| Compound | Space group | Case | experimental value | Method | Remark | Result |
|---|---|---|---|---|---|---|
| Cu13Ge2 | P-1 | (113) surface | - | r2SCAN meta-GGA | - | ΔE_F* (r2SCAN) -0.466 eV |
| Ni₁₃Zn₃ | Amm2, No. 38 | - | - | r2SCAN meta-GGA | - | crystallographic density Dx 9.13 g/cm3; energy relative to competing phases 29 meV/atom; energy of cohesion 4.12 eV per atom; D(EF) 1.02 per eV per atom |
| ZnBeSi₂N₄ | Pc, No. 7 | - | - | HSE06 hybrid DFT | - | calculated Eg 6.04 eV |
| Mn₂CuAl₃(131) | Cmmm, No. 65 | - | - | r2SCAN meta-GGA | - | surface energy per unit area 1.49 J/m^2 |
| Sc3TiN4 | Cmmm | - | - | r2SCAN meta-GGA | - | degree of elongation of the equilibrium particle shape 1.04; flatness of the Wulff polyhedron 1; Wulff-shape surface energy Σγ_hkl A_hkl/ΣA_hkl 1.37 J/m^2; energy of formation of a 5 nm nanocrystal -1.984 eV per atom; sphericity of the equilibrium crystal shape 0.81 |
| Tm₇TiTa₈C₁₆ | P1̄, No. 2 | - | - | r2SCAN meta-GGA | - | crystallographic density Dx 11.94 g/cm3; energy relative to competing phases 17 meV/atom; D(EF) 0.14 per eV per atom |
| Er3Co2Ga9 | Immm | - | - | r2SCAN meta-GGA | 4f moments left out | largest local moment 1.10 μB; magnetisation μ0M 0.00 T; magnitude of the spin polarisation of the Fermi-level density of states 0.00 %; magnetic energy difference ΔE = E_other − EFM (lowest-energy other order) -34 meV per magnetic atom |
| magnesium hafnate(101̄7) | R3̄, No. 148 | - | - | r²SCAN+rVV10 | - | surface energy per unit area 1.35 J/m^2 |
| V₂Pt₃ | Immm, No. 71 | - | - | r2SCAN meta-GGA | - | crystallographic density Dx 15.70 g/cm3; energy relative to competing phases 19 meV/atom; energy of cohesion 5.90 eV per atom; D(EF) 0.60 per eV per atom |
| TiPtSi | Pnma | neutral Pt vacancy, Pt-rich | - | r2SCAN meta-GGA | - | formation enthalpy 2.95 eV |
| CuAl2-type iron digermanide(312) | - | - | - | r2SCAN meta-GGA | - | work function Φ 4.41 eV |
| Bi₂Se | P3̄m1, No. 164 | - | - | r²SCAN+rVV10 | - | magnetic moment 0.00 μ_B/atom |
| TiTa₂C₃ | Immm, No. 71 | isolated Zr impurity | - | r2SCAN meta-GGA | - | Zr solution enthalpy -1.92 eV; enthalpy of solution of Zr at saturation 0.27 eV; V(cell with one Zr solute) − V(pristine cell) 5.3 Å^3 |
| Zr₂Ni₃P₃ | Pnma, No. 62 | - | - | r2SCAN meta-GGA | - | crystallographic density Dx 6.74 g/cm3; energy relative to competing phases -16 meV/atom; energy of cohesion 5.57 eV per atom; D(EF) 0.47 per eV per atom |
| Ga₇SbP₈Se₃₂(001) | I222, No. 23 | - | - | r²SCAN+rVV10 | - | surface energy per unit area 0.17 J/m^2 |
| SrMg2Sb2 | P-3m1 | - | - | r²SCAN+rVV10 | - | shear modulus G 30 GPa; Young's modulus 72 GPa |
| MnNi₄ | I4/m, No. 87 | - | - | GGA-PBEsol | - | bulk elastic modulus 209 GPa |
| HfTi₅N₅ | C2/m, No. 12 | neutral V_N | - | r2SCAN meta-GGA | - | total magnetic moment change ΔM upon vacancy formation 0.28 μB |
| Ti₃Nb₂Ge₃(101̄2) | P6₃/mcm, No. 193 | - | - | r2SCAN meta-GGA | - | surface energy per unit area 1.89 J/m^2 |
| BiScTe₃ | P2₁/m, No. 11 | - | - | HSE06 hybrid DFT | - | calculated Eg 1.16 eV |
| BaNi3Si2 | P63/mmc | - | - | r2SCAN meta-GGA | - | volume 16.8 A^3/atom |
| LaPd2Au4 | I4/mmm | - | - | r2SCAN meta-GGA | - | crystallographic density Dx 14.10 g/cm3; energy relative to competing phases 33 meV/atom; energy of cohesion 4.25 eV per atom; D(EF) 0.36 per eV per atom |
| TlCaCl3 | Pnma | - | - | r²SCAN+rVV10 | - | shear modulus G 11 GPa; Young's modulus 30 GPa |
| Sr₄Sn₁₁WO₁₆ | P1, No. 1 | - | - | r2SCAN meta-GGA | - | shear modulus G 19 GPa; Young's modulus 48 GPa |
| Ca₂NiGe₂ | C2/m, No. 12 | - | - | GGA-PBEsol | - | magnetic moment 0.00 μ_B/atom |
| Co₈Pd | I4/mmm, No. 139 | - | - | r2SCAN meta-GGA | - | formation enthalpy 0.04 eV per atom |
| LiMg7 | P-6m2 | - | - | r2SCAN meta-GGA | - | magnetic moment 0.00 μ_B/atom |
| Cs₄MnF₆ | R3̄c, No. 167 | - | - | r²SCAN+U | - | bulk elastic modulus 26 GPa |
| MnFeAl₁₂(111) | Amm2, No. 38 | - | - | r2SCAN meta-GGA | on the first side of (111), N next to Al, H to Mn | r2SCAN activation energy for dissociation of adsorbed NH₃ 0.93 eV; NH₃ dissociated-state energy with the fragments next to each other (r2SCAN meta-GGA) -1.68 eV; transition-state energy ETS for dissociative adsorption of NH₃ (r²SCAN) -0.114 eV |
| Ni₇Sn | P6̄m2, No. 187 | - | - | r2SCAN meta-GGA | - | bulk elastic modulus 192 GPa |
| Ti₆O(101̄0) | P3̄1m, No. 162 | - | - | r2SCAN meta-GGA | - | surface energy per unit area 2.13 J/m^2 |
| cubic zirconium mononitride | - | - | bulk modulus = 248 GPa | GGA-PBEsol | - | bulk elastic modulus 270 GPa |